DFT results

At the PBEsol level, Ni3AgAu2In6 (R-3) (biaxial ε∥ = +1.5%, (0001) plane) shows a minimum optical phonon frequency ω_min at the Γ point (imaginary modes negative) of 57.90 1/cm.

According to r²SCAN+SOC, Na2ThAs2 (P-3m1) (biaxial ε∥ = +2.4%, (11-20) plane) has a cell volume per atom of 27.3 A^3/atom.

According to PBEsol, SnHfO3 (R3m) has a ΔHf of -2.64 eV/atom.

According to PBEsol, Al2TaAsO8 (Cmmm) has an aggregate shear-wave velocity VS of 4.601 km s⁻¹ and a Debye temperature ΘD from the average sound velocity of 713.8 K.

According to PET-OMat-S (machine-learned potential), NiZnAl (Imma) (remark: without LO-TO splitting) has an ω_max(Γ) of 374 1/cm.

According to B1WC, magnesium aluminate spinel (Fd-3m) has a computed electronic band gap of 7.01 eV.

According to r2SCAN, TiAuZn2 (Fm-3m) has an electronic density of states near the Fermi level (within about 0.2 eV) of 0.720 states/eV per atom, a mean Fermi velocity ⟨vF⟩ of 2.858 10⁵ m/s, a Drude plasma energy ħω_p averaged over directions of 3.797 eV and a ⟨ρλ⟩ (orientational average) of 12.10 10⁻¹⁶ Ω m².

According to r2SCAN, In2Te (C2/m) (biaxial ε∥ = -3%, (001) plane) has an electronic density of states near the Fermi level (within about 0.2 eV) of 0.292 states/eV per atom.

According to MACE-MPA-0 (machine-learned potential), CaNi2LiZn2 (P-3m1) has a cell volume per atom of 16.7 A^3/atom.

At the evGW0@r²SCAN level, Bi3SbSeTe5 (Cm) shows a computed electronic band gap of 0.54 eV.

At the PBEsol level, Cs2Rb3H5 (C2/m) shows a ΔHf of -0.17 eV/atom.

According to r2SCAN, Cd3Mg3S5Te (P3m1) has a lattice parameter a of 4.162 Å, a c-axis lattice parameter of 20.37 Å, a crystallographic density Dx of 3.792 g/cm³ and an average nearest-neighbor distance ⟨dNN⟩ of 2.510 Å.